Calculated properties

r²SCAN+rVV10 run on Mg2Cd3S4Te (space group R3m) finished: average electron effective mass = 0.19 m0